Simulation summary

| Crystal | Case | Method | Remark | Result |
|---|---|---|---|---|
| Ni(tmeda)Cl2* + Al(CH3)2* → Ni(tmeda)Cl* + Al(CH3)2Cl* over Al-terminated NiAl(100) | tmeda: tetramethylethylenediamine | harmonic transition-state theory on r²SCAN+rVV10//rev-vdW-DF2 | the same calculation in rev-vdW-DF2 missed its lab check on barriers; the barrier may be far too high, as the path may not begin at the reactant's lowest pose; only an estimate, as no saddle converged | log10 of the site-normalized forward rate constant in s⁻¹ at unit coverages, 200 °C 2.2; log10 of the site-normalized forward rate constant in s⁻¹ at unit coverages, 300 °C 4.1; log10 of the site-normalized forward rate constant in s⁻¹ at unit coverages, 400 °C 5.5; log10 of the backward rate constant in site⁻¹ s⁻¹ at 300 °C and unit coverages 3.9 |
| tetragonal (P42/nmc) HfO2 with Mg on 3.12% of the cation sites and Mo on 3.12% of the cation sites | stress-free, one quasi-random Hf30MgMoO64 cell | DFT (r2SCAN) | the same calculation in r2SCAN+rVV10 missed its lab check; the tetragonal cell is distorted, and is tetragonal only on average; the cell is held, and may deform if free | mean static k value at fixed strain 49.5; smallest principal component of the clamped static dielectric tensor 18.9; middle eigenvalue of the static dielectric tensor at fixed strain 61.9; highest principal static relative permittivity at constant strain 67.8 |
| N on Si's site with added H near the interface of nitrided SiO2 on 4H-SiC(11-20) | 2.3 Å into the 4H-SiC from interface 1 | TASK | one site in one model; a metastable level in HSE06; the same calculation in HSE06 missed its lab check | -1/-2 trap level above the valence band edge of 4H-SiC 2.55 eV |
| SiO2 on fully strained Si0.75Ge0.25(001) (a∥ = a_Si) | Si dangling bond (backed by two Si and one Ge, a centre of the Pb family) with added NH2 near the interface, 0.9 Å from interface 1 on the Si0.75Ge0.25 side | hybrid DFT (HSE06) | one site in one model; the site was built around H, so may be tight; a lower structure may be missing; not checked against measurements | energy of the passivation reaction with N2 and H2 molecules as atom reservoirs, Fermi level at the mid-gap of Si0.75Ge0.25, exothermic < 0 -2.22 eV; passivation reaction energy (negative if exothermic) from NH3, releasing 1/2 H2, Fermi level at mid-gap of Si0.75Ge0.25 -1.10 eV |
| aqueous complexation reaction Pd(NO3)(H2O)3⁺ + NO3⁻ = Pd(NO3)2(H2O)2⁰ + H2O | ligand, in any protonation state: nitrate | PBE0-D3(BJ)/SMD//B3LYP-D4 with 12 explicit outer waters | the same calculation in ωB97M-V/SMD missed its lab check; the method's mean absolute error on like measurements is 3.3 log units | base-10 logarithm of the binding constant K at 25 °C 1.8 |
| O_i point defect near the interface of a-HfO2 on a-In2O3 | 0.3 Å from interface 2 in a-HfO2, coordinated by 1 Hf and 2 O in the +2 charge state and by 3 Hf in the -2 charge state | HISS | one site in one model; a metastable level in HSE06; the glass itself may hold the carrier; the same calculation in HSE06 missed its lab check | trap energy ET − EV for the +1/0 transition, with respect to the a-In2O3 valence band 0.63 eV |
| Ta(110) with 3.3×10¹⁴ Br/cm² on its terrace | etch step *TaBr2 + *Br → TaBr3(g) (the Ta is an adatom, and takes Br from the terrace), 1.23 nm² slab cell | r²SCAN+rVV10 | not checked against measurements; other bonds change too; the open-shell product is less sure | overall barrier height with desorption, max(Ej − Ei) for state j after state i 5.81 eV |
| a Si dangling bond (backed by two N and one O) with added O near the interface of Si4O5N2 on Si(001) | 4.1 Å into the amorphous Si4O5N2 from interface 1 | TASK | one site in one model; a lower structure may be missing; the passivant also bonds to other atoms; its rebonding leaves an atom further out short of a bond; the same calculation in HSE06 missed its lab check | E(0/-1) − EV, with EV of Si 0.84 eV |